With r2SCAN meta-GGA, we obtain for SrCaZnAs2 [Cmc2_1] (+0.8% isotropic strain within the (100) plane) an atomic volume of 25.4 Å³ per atom. With EAM (force field), we obtain for CoNiCuAl3 [P3m1] a shear modulus (VRH average) of 22.23 GPa, a Hill Young's modulus E_H of 61.43 GPa, a c11 of 151.2 GPa, a c12 of 65.04 GPa, a c13 of 43.53 GPa and a c33 of 170.6 GPa. With r2SCAN meta-GGA, we obtain for Mg2SrS3 [P-3m1] a m_h* (harmonic average over directions) of 0.517 m_e, a shear modulus (VRH average) of 42.23 GPa, a Hill Young's modulus E_H of 105.1 GPa, a c11 of 118.7 GPa and a c12 of 43.83 GPa. Calculations on HfTi2SiC4 [P3m1] (+1.6% biaxial strain in the (0001) plane) with DFT (PBEsol) (remark: without LO-TO splitting) yield a highest Γ-point phonon frequency of 792 cm^-1. Calculations on Sc3Pt2Zn [P4/mmm] with HSE06 hybrid DFT yield a heat of formation of -1.09 eV/atom. Calculations on AlWN3 [Ama2] with r2SCAN meta-GGA yield a heat of formation of -0.65 eV/atom. With PET-OMat-S (machine-learned potential), we obtain for AgNi2AlO4 [I-42m] (in the unit cell of AgZn2AlO4) a lowest optical phonon frequency at Γ (imaginary shown as negative) of 60.50 cm^-1. Calculations on Zr2AuGa [Cmmm] with HSE06 hybrid DFT yield a heat of formation of -0.55 eV/atom. Calculations on HgPb2Cl4 [C2/m] with r2SCAN meta-GGA yield a calculated direct band gap of 2.390 eV. With DFT (PBEsol), we obtain for Sc2AsPSe6Te2 [P1] (remark: without LO-TO splitting) a highest Γ-point phonon frequency of 402 cm^-1. Calculations on YNb2Ge2 [I4/mmm] with PET-OMat-S (machine-learned potential) (remark: without LO-TO splitting) yield a highest Γ-point phonon frequency of 269 cm^-1. With mTASK, we obtain for LuInOSe2 [P4/nmm] (remark: doubtful) a m_h* (harmonic average over directions) of 0.960 m_e. Calculations on BaMgAg2V2O8 [P-3] (uniaxial strain ε = +0.75% along [1-100]) with DFT (PBEsol) yield a calculated direct band gap of 2.834 eV. Calculations on Li2Sr2BrCl5 [P1] with HSE06 hybrid DFT yield a calculated band gap of 6.25 eV. With r2SCAN meta-GGA, we obtain for CrCuSi2Te6 [R3] a magnetic moment of 0.20 Bohr magnetons per atom. Calculations on CoAg2SnTe4 [I-42m] with MS0 (remark: not the ground state; doubtful: it includes the strain energy of another functional's geometry) yield a heat of formation of -0.15 eV/atom.